{"formula": "MgZn5Te2Se4", "sg": "Cm", "xc": "DFT (PBEsol)", "electron effective mass m* [m_e]": 0.10}
{"formula": "CdAt2", "sg": "R-3m", "xc": "rMS-RPBEl", "electron effective mass m* [m_e]": 0.14}
{"formula": "titanium iron phosphide (Ti2Fe3P2)", "sg": "R3m", "xc": "DFT (PBEsol)", "remark": "doubtful: two programs disagree under PBEsol", "electron effective mass m* [m_e]": 1.34}
{"formula": "cesium cadmium phosphide (CsCd4P3)", "sg": "P4/mmm", "xc": "TASK", "electron effective mass m* [m_e]": 0.26}
{"formula": "cesium potassium iridium hydride (Cs2KIrH6)", "sg": "Fm-3m", "xc": "LMBJ", "electron effective mass m* [m_e]": 1.03}
{"formula": "Pb2SnSTe2", "sg": "P3m1", "xc": "DFT (LDA)", "remark": "doubtful: the gap is so narrow that the bands may be inverted", "electron effective mass m* [m_e]": 0.17}
{"formula": "ordered K0.5Li0.5TlO", "sg": "Cm", "xc": "DFT (PBEsol)", "electron effective mass m* [m_e]": 0.45}
{"formula": "silver lead aluminum telluride (AgPbAlTe3)", "sg": "Cm", "xc": "r2SCAN+rVV10", "electron effective mass m* [m_e]": 0.40}
{"formula": "ordered LiMgAl0.5Ga0.5O3", "sg": "C2", "xc": "LAK", "electron effective mass m* [m_e]": 0.41}
{"formula": "ordered KMg0.5Zn0.5As", "sg": "P-4m2", "xc": "MS2", "electron effective mass m* [m_e]": 0.13}
{"formula": "ordered CsLaZn0.5Cd0.5Se3", "sg": "Amm2", "xc": "WC", "electron effective mass m* [m_e]": 0.27}
{"formula": "Ag2CaSrCl6", "sg": "R3", "xc": "revTPSS", "electron effective mass m* [m_e]": 0.43}